| crystal | space group | method | N 2p electron count per atom (filled states) | VBM-referenced center of mass of the occupied N 2p partial DOS [eV] |
|---|---|---|---|---|
| C13H17N3O | P21 | r2SCAN+rVV10 | 3.5 | -4.24 |